Calculations on the Ca-La-Y compound Ca$_2$LaY (space group P4mm) with GGA-PBEsol yield an elastic stiffness constant C$_{13}$ of 20.16 GPa, an elastic stiffness constant C$_{33}$ of 34.58 GPa, an elastic stiffness constant C$_{44}$ of 18.62 GPa, a Drude plasma energy ħω_p averaged over directions of 2.328 eV, a Drude ħω_p (ab-plane component) of 2.271 eV and a free-carrier plasma energy in the c direction of 2.436 eV. Calculations on ordered In$_{0.75}$Ga$_{0.25}$P (space group R$\bar{3}$m) with PET-OMat-S (machine-learned potential) yield an E$_f$ of 0.02 eV/atom.